Simulation summary

Within PET-OMAD-S (machine-learned potential), Zr substituting for Sc (14-fold site) in Sc3VRu4 [P4/mmm] (1 in 12) is found to have a substitution energy of -0.2 eV.
The (001) surface of TiTaO4 [P21/c] (10.1 Å film) was studied in GGA-PBEsol, where its net magnetization equals 0.0 μB per atom.
Within GGA-PBEsol, tantalum replacing scandium (Ta_Sc) in ScRhPt2 [P4/mmm, #123] (1 in 8) is found to have a substitution energy of 0.3 eV.
Within r²SCAN, Hf2NbMoC4(11-20) surface [R3m, #160] (4.8 Å film) is found to have a DOS within ~0.2 eV of EF of 0.396 states/eV per atom.
Sulfur replacing arsenic (S_As) (site 2 of 2) in Y4SiAs2Se [I-4m2, #119] (1 in 8) was studied in HSE, where its DOS within ~0.4 eV of EF equals 0.141 states/eV per atom.
TiAuAlGa [Pmmm] was studied in PBEsol+DMFT, where its maximum long-time d-shell magnetic moment in the paramagnetic phase equals 0.169 Bohr magnetons, its maximum instantaneous local moment of a d shell equals 1.665 Bohr magnetons and its quasiparticle mass enhancement 1/Z equals 1.158.
A neutral vacancy on the tellurium sublattice (V_Te) (site 4 of 7) in Zr3TiSeTe7 [P3m1, #156] (36-atom cell, from the pure elements) was studied in HSE06+D3(BJ) (remark: doubtful: it includes the strain energy of another functional's geometry), where its formation energy equals 3.4 eV.
Within GGA-PBEsol, a slab model of the (11-20) surface of MgZn3Te4 (about 11 Å thick, with S for the outermost Te) is found to have an E_vac − E_VBM of 5.4 eV.
Within MACE-MPA-0 (machine-learned potential), selenium replacing arsenic (Se_As) (site 2 of 2) in Nb4AsP3 [Pm, #6] (1 in 4) is found to have a substitution energy of 0.5 eV.
Antimony replacing zinc (Sb_Zn) in Ba2ZnO2Cl2 [C2/m, #12] (1 in 6) was studied in SevenNet-0+D3(BJ) (machine-learned potential), where its substitution energy equals 0.9 eV.
Lithium replacing aluminum (Li_Al) (site 4 of 4) in Mo3Al8 [C2/m, #12] (1 in 24) was studied in TM (remark: doubtful: it includes the strain energy of another functional's geometry), where its substitution energy equals 1.1 eV.
Within r²SCAN, Li substituting for Pd in MnP-type PdSi [Pnma] (1 in 16) is found to have a unit-cell edge length a of 5.596 Å, a lattice parameter b of 3.390 Å, a lattice constant c of 6.199 Å, an average of the 10 shortest interatomic distances from the doping site of 2.646 Å and a relative change in volume per atom of -0.393 %.
V3Se2S2 [Cm, #8] was studied in GGA-PBEsol, where its DOS within ~0.4 eV of EF equals 0.604 states/eV per atom, its degree of spin polarisation around EF equals 12.98 %, its maximum site-projected spin moment equals 1.389 Bohr magnetons and its alloy formation enthalpy from the C2/m parent compounds V3Se4 and V3S4 equals 8.879 meV/atom.
RbKCdO2(110) surface [I4mm, #107] (5.6 Å film) was studied in HSE, where its calculated lowest direct bandgap equals 3.069 eV.
Within GGA-PBEsol, Y4ScS5 [I4/mmm, #139] is found to have a DOS within ~0.4 eV of EF of 0.467 states/eV per atom.
Within r²SCAN+D3(BJ), Ga3BiSb2Se6Te3 [P31m] is found to have a ΔHf of -0.3 eV atom⁻¹.
KNaCu2Te2(11-20) surface [P-3m1, #164] (11.0 Å film) was studied in PBEsol+D3(BJ), where its E_vac − E_VBM equals 4.1 eV.
Within r²SCAN, the (001) surface of BaAsF [Cmcm] (10.8 Å film) (remark: doubtful) is found to have an electron work function of 2.8 eV.
Ti2NbMo5 [I4/mmm, #139] was studied in r²SCAN, where its ΔHf equals -0.1 eV atom⁻¹.
Fe substituting for In in Ni3In [Pm-3m] (1 in 8) was studied in r²SCAN, where its DOS within ~0.4 eV of EF equals 0.698 states/eV per atom, its degree of spin polarisation around EF equals -50.17 %, its total spin magnetic moment of the cell equals 11.75 Bohr magnetons and its maximum site-projected spin moment equals 3.277 Bohr magnetons.
Within GGA-PBEsol, Rh2As2TeSe [P2_1, #4] is found to have an electron effective mass m* of 0.38 m₀.
Within DFT-LDA, iron replacing nickel (Fe_Ni) (site 1 of 2) in Zr2Ni2P3 [P-1, #2] (1 in 8) (remark: doubtful: it includes the strain energy of another functional's geometry) is found to have a substitution energy of 0.1 eV.
Within GGA-PBEsol, Au5Sn2Sb2(010) surface [C2/m, #12] (4.4 Å film) is found to have a mean distance to the closest neighbouring atom of 2.679 Å, a slab thickness between the outermost nuclei of 3.621 Å and a shortest interatomic distance d_min of 2.623 Å.
A neutral In vacancy in ScInAl2N4 [P3m1] (32-atom cell, from the pure elements) was studied in r²SCAN, where its formation energy equals 5.8 eV.